[r2SCAN+rVV10] orthorhombic SmBiW₂O₉ (space group Pnma): formation energy = -2.54 eV per atom
[BLYP] Magnéli phase V5O9 (space group P-1): m_spin(V) = 1.28 Bohr magnetons
[HSEsol] orthorhombic Mg₃(BO₃)₂ (space group Pnnm): ion-clamped dielectric constant = 2.73
[DFT (LDA)] cubic BaSnO₃ (space group Pm3̄m) (remark: of the electrons alone, at long wavelengths): refractive index n = 2.19, birefringence magnitude = 0.000 [lab value: refractive index 2.35 (single crystal, at 355 nm, melt-grown, ellipsometry)]